First-principles data

Formula & Space group & System & experimental value & Theory & Remark & Result \\
\hline
Zr4TaWTc4C5 & Pmmn & - & - & DFT (r2SCAN) & - & bulk modulus B 267 GPa \\
InVO3 & Pcca, No. 54 & - & - & r²SCAN+U & the magnetic order is undecided & net spin moment 0.40 μB/atom \\
Ca2CuIn & Cm, No. 8 & - & - & DFT (r2SCAN) & - & net spin moment 0.00 μB/atom \\
MnAuNbS4 & I222, No. 23 & - & - & HSE06+D3 & - & formation enthalpy -0.68 eV/atom \\
Cs2XeF6 & Cmce, No. 64 & - & - & GW (G0W0 from r²SCAN) & - & calculated energy gap 5.26 eV \\
Ga3N2 & P-4m2, No. 115 & - & - & DFT (r2SCAN) & - & net spin moment 0.00 μB/atom \\
Zn2BeO3 & C2/c, No. 15 & - & - & DFT (r2SCAN) & - & net spin moment 0.00 μB/atom \\
Cd4TlBiAs4 & P2/m, No. 10 & - & - & HSE06 with spin-orbit coupling & - & HSE06 band gap including spin–orbit coupling 0.00 eV; E_inv (HSE06, negative for inverted bands) -0.60 eV \\
BaCu2NbN3 & Cmc21 & no spin & - & DFT (r2SCAN) & - & volume per atom 15.8 Å³/atom \\
orthorhombic ytterbium ferrite & - & - & density = 8.353 g/cm³ (single crystal, X-ray density, X-ray diffraction) & DFT (r2SCAN) & - & density ρ 8.40 g/cm³; energy relative to competing phases 22 meV/atom; atomisation energy per atom 5.62 eV/atom \\
La2MgMnO6 & R-3, No. 148 & - & - & r²SCAN+U & - & volume per atom 11.7 Å³/atom \\
TeI4 & C2/c & - & - & r²SCAN+rVV10 & - & calculated minimum direct band gap 1.63 eV \\
Co2InAlO6 & Fdd2 & - & - & r²SCAN+U & - & density ρ 5.78 g/cm³; energy relative to competing phases 145 meV/atom \\
YAl(BO3)2 & P6_3/m, No. 176 & - & - & DFT (r2SCAN) & - & formation enthalpy -3.15 eV/atom \\
TiTaMn2 & Fm-3m, No. 225 & - & - & DFT (r2SCAN) & - & formation enthalpy -0.13 eV/atom \\
Ta5Ga2P & I4/mcm & - & - & hybrid DFT (HSE06) & - & calculated energy gap 0.00 eV \\